r2SCAN+rVV10 gives ordered Ga₀.₂Al₀.₈Sb [Imm2] a net magnetization of 0.0 μ_B/atom.

r2SCAN gives FeNi₄ [I4/m] a net magnetization of 1.2 μ_B/atom. Experimentally, Fe0.2Ni0.8 (alloy, Fm-3m) has a saturation moment per atom of 1.04 μB.